GW (G0W0@PBE) gives antifluorite K2Se [Fm-3m] a calculated E_g (direct) of 3.836 eV.
LDA predicts that W3GeSi5 [No. 44] (strained +2.25% in shear between [100] and [001]) has an electronic density of states near the Fermi level (within about 0.2 eV) of 0.121 states/eV per atom.
PET-OMat-S (machine-learned potential) gives ordered Zn3P1.5As0.5 [No. 166] (remark: without LO-TO splitting) a highest optical phonon frequency at Γ of 288 cm⁻¹.
PET-OMat-S (machine-learned potential) gives PdNiSi [F-43m] a min. optical phonon freq. at Γ (imag. as negative) of 196.4 cm⁻¹.
PBEsol gives Sc2AgSiN4 [No. 187] (with the lattice vectors of Sc2AgGeN4) a mean nearest-neighbour distance of 1.982 Å and a mean Si-site bond distance (CN = 5) of 1.964 Å.
PBE predicts that ordered Cd0.5Zn0.5Te [No. 160] has a mean atomic volume of 33 Å³ per atom.
SCAN gives LiC (lithium carbide) [No. 71] a calculated E_g (direct) of 3.980 eV.
AM05 predicts that Zr4V4W3Re [C2/m] (+1% uniaxial strain along [100]) has a mean atomic volume of 17 Å³ per atom.
r2SCAN gives ordered Ge0.125Si0.875 [No. 8] a mean atomic volume of 20 Å³ per atom.
PBEsol predicts that intermetallic PtNiCu2Al4 [No. 47] (-1% (001) biaxial strain) has an electronic density of states near the Fermi level (within about 0.2 eV) of 0.251 states/eV per atom, an E_strained − E_unstrained of 1.008 meV per atom and an average of the two in-plane principal stresses (tension taken as positive) of -1.082 GPa.
LDA predicts that PbZrO2Se [P4/mmm] (at 15 GPa) has a calculated E_g (direct) of 0.761 eV.
r2SCAN gives NdOI [No. 129] (pressure: 2 GPa) a magnetic moment of 1.0 μ_B/atom.
revTPSS gives VPtS2Se2 [No. 164] an electronic density of states near the Fermi level (within about 0.2 eV) of 0.515 states/eV per atom, a spin polarization near E_F of 72.61 % and a highest spin magnetic moment among all atomic sites of 1.390 μB.
r2SCAN+D3(BJ)-ATM predicts that Al5InN6 (aluminum indium nitride) [No. 157] (+3% (0001) biaxial strain) has an E_strained − E_unstrained of 25.73 meV per atom and an average of the two in-plane principal stresses (tension taken as positive) of 11.80 GPa.
PBE predicts that ordered Sn0.5Ge0.25Si0.25 [No. 25] (uniaxial strain ε = -2.25% along [100]) (remark: doubtful) has an electronic density of states near the Fermi level (within about 0.2 eV) of 0.086 states/eV per atom.
r2SCAN gives Ga5InAs6 (gallium indium arsenide) [No. 156] a mean atomic volume of 24 Å³ per atom.